DFT results

crystal; space group; case; functional; remark; result
cubic SrCaSi; F-43m, #216; neutral Vac_Sr center, 24-atom cell; DFT-HSE06; doubtful; "calculated widest gap near the Fermi level 0.473 eV; calculated gap between filled and empty levels 0.473 eV"
hexagonal RhCo4; P-6m2, #187; -; PBEsol+DMFT; -; "largest lasting moment of a d shell in the paramagnet 0.886 μB; largest instantaneous moment of a d shell 1.680 μB"